Computed values

elementary step MoCl₅* → MoCl₄* + Cl* on Si-covered Mo(110) with 10.7 preadsorbed Si atoms per nm², supercell area of 1.12 nm² by optB88-vdW//rev-vdW-DF2 (remark: the same calculation in rev-vdW-DF2 missed its lab check on clean surfaces' barriers; an adsorbed state may be short-lived; it may split as it lands; no saddle, as the path falls straight to the products) -> energy of the proposed path's top above the adsorbed reactant 0.04 eV
elementary step RuO₂* → RuO* + O* on Si-covered Ru(0001) with 15.7 preadsorbed Si atoms per nm², supercell area of 1.02 nm² by r2SCAN+rVV10//rev-vdW-DF2 (remark: the same calculation in rev-vdW-DF2 missed its lab check on clean surfaces' barriers; the layer is metastable; no saddle was found on the path; the top lies below the separated reactants or products) -> energy of the proposed path's top above the adsorbed reactant -0.02 eV, energy of the proposed path's top above the separately adsorbed products 0.55 eV, energy of the proposed path's top relative to the gas-phase reactant -7.40 eV
H₂ dissociation (H₂* → 2 H*) on Ir(111) with 3.1 preadsorbed acac ligands per nm², 1.61 nm² cell, acac: acetylacetonate by rev-vdW-DF2 (remark: this method missed its lab check on clean surfaces' barriers; an adsorbed state may be short-lived; only a state on top of the layer, and a chemisorbed one may have been missed; it may split as it lands; the layer has a lower arrangement that the search missed; the search may have missed a lower arrangement of the layer; no saddle, as the path falls straight to the products; the top lies below the separated reactants or products) -> energy of the proposed path's top above the adsorbed reactant -0.09 eV
BH_ads → B_ads + H_ads on the (211) surface of rhodium by r2SCAN+rVV10//rev-vdW-DF2 (remark: the same calculation in rev-vdW-DF2 missed its lab check; no saddle was found on the path; the slab's lower magnetic state isn't used) -> energy of the proposed path's top above the adsorbed reactant 0.00 eV
iodine transfer from adsorbed SiBr₂I₂ to the Si-terminated (10-11) surface of hexagonal MoSi₂ to form adsorbed SiBr₂I by r2SCAN+rVV10//rev-vdW-DF2 (remark: the same calculation in rev-vdW-DF2 missed its lab check; the surface itself rearranges; no saddle, as the path falls straight to the products) -> energy of the proposed path's top above the adsorbed reactant 0.20 eV, energy of the proposed path's top relative to the gas-phase reactant -0.49 eV